Calculated properties

HSE06 hybrid DFT predicts that Hg2Cd4Se3Te3 (space group P3m1) has a calculated band gap of 0.19 eV. PET-OMat-S (machine-learned potential) gives AlMoCo<sub>6</sub> (space group P4/mmm, No. 123) an elastic constant C44 of 146.9 GPa, a Poisson's ratio (Hill average) of 0.279, a longitudinal speed of sound in a polycrystal of 6.017 km/s, a transverse speed of sound in a polycrystal of 3.333 km/s and an elastic Debye temperature of 491.8 K.